Crystal; Symmetry; Case; Method; Remark; Result
hexagonal boron nitride; -; -1.6% strain applied along the [11-20] axis; GFN1-xTB (tight binding); -; "elastic strain energy 5.838 meV atom⁻¹; longitudinal stress in uniaxial tension (+) or compression (−) -12.85 GPa"
intermetallic Fe2PtNi; Pmmm; +4.5% equibiaxial strain in (010), other strain components zero; EAM (force field); -; "elastic strain energy 46.16 meV atom⁻¹; mean in-plane stress (negative in compression) 12.59 GPa"
tantalum niobium carbide (TaNbC); P3m1; ε_biax = +3% in the (11-20) plane; SevenNet-l3i5 (machine-learned potential); -; "elastic strain energy 31.53 meV atom⁻¹; mean in-plane stress (negative in compression) 11.39 GPa"
magnesium zinc cadmium oxide (MgZn4CdO6); P3m1; ε_biax = -0.8% in the (0001) plane; GGA-PBE; -; "elastic strain energy 0.955 meV atom⁻¹; mean in-plane stress (negative in compression) -1.481 GPa"
SiGe; P-6m2; +0.8% biaxial strain in the (10-10) plane; GFN1-xTB (tight binding); -; "elastic strain energy 1.389 meV atom⁻¹; mean in-plane stress (negative in compression) 1.192 GPa"
copper chromium vanadium sulfide (CuCr4VS8); F-43m; ε_biax = +1.5% in the (001) plane; MACE-MPA-0 (machine-learned potential); not the ground state; "elastic strain energy 2.672 meV atom⁻¹; mean in-plane stress (negative in compression) 1.606 GPa"
In3GaTe4; I422; -2.4% uniaxial strain along [001], other dimensions held; GGA-PBEsol; -; "elastic strain energy 3.915 meV atom⁻¹; longitudinal stress in uniaxial tension (+) or compression (−) -1.782 GPa"
hafnium zirconium nitride (Hf2Zr3N5); C2/m; ε_biax = -2.4% in the (010) plane; PET-OMat-S (machine-learned potential); -; "elastic strain energy 20.41 meV atom⁻¹; mean in-plane stress (negative in compression) -11.82 GPa"
In7P6As; R3m; ε_biax = -0.8% in the (0001) plane; GGA-PBEsol; -; "elastic strain energy 1.443 meV atom⁻¹; mean in-plane stress (negative in compression) -1.108 GPa"
SnGeSi4O12; C2; ε_biax = -2.4% in the (001) plane; rigid-ion Morse (force field); -; "elastic strain energy 3.661 meV atom⁻¹; mean in-plane stress (negative in compression) -1.741 GPa"
GeBiSbTe4; -; 2D slab, both in-plane lattice constants changed by +2%; r2SCAN+rVV10; doubtful: it includes the strain energy of another functional's geometry; elastic strain energy 13.26 meV atom⁻¹
Sn2ZrTiO6; Pmm2; +3% uniaxial strain along [010], other dimensions held; MACE-MPA-0 (machine-learned potential); doubtful: it relaxed to a cell whose proportions differ from the given one's by over 8%; "elastic strain energy 5.540 meV atom⁻¹; longitudinal stress in uniaxial tension (+) or compression (−) 3.881 GPa"